Calculated properties

| Formula | Case | Theory | Remark | Result |
|---|---|---|---|---|
| dissociation of adsorbed CH3CH2OH into adsorbed CH3CH2O and H on CH2CHCHCH2-precovered Ru(0001) (2.0 CH2CHCHCH2 per nm²) | A = 1.02 nm² | RPBE//rev-vdW-DF2 | not checked against measurements | reaction energy (each species adsorbed separately) -0.49 eV |
| decomposition of chemisorbed or physisorbed SiCl3N(CH3)2 to surface-bound SiCl2N(CH3)2 and Cl on Si/Ti-terminated Ti5Si3(0001) | - | RPBE//rev-vdW-DF2 | not checked against measurements; the program warned about an electronic state | reaction energy (each species adsorbed separately) -3.56 eV |
| reaction H2O* + O* → 2 OH* on Ni-terminated δ-Ni2Si(100) (axes b < a < c) precovered with 15.3 Si per nm² | A = 1.05 nm² | optB88-vdW//rev-vdW-DF2 | not checked against measurements | reaction energy (each species adsorbed separately) -0.33 eV |
| β-Si3N4(0001) with 6.0 NH2 and 6.0 NH per nm² | reaction N-TaCl4* + N2H4 → N-TaCl3(NHNH2)* + HCl (co-reactant's ligand exchange; following N-H* + TaCl5 → N-TaCl4* + HCl; the grafted Ta is bonded to one N of the surface; one surface proton has also moved), 1.50 nm² cell | RPBE//r²SCAN+rVV10 | not checked against measurements; other bonds change too | reaction energy (from the separated reactants to the separated products) 1.21 eV; reaction energy (from the separated reactants to the adsorbed products, before desorption) 0.81 eV; desorption energy of the gaseous product 0.40 eV |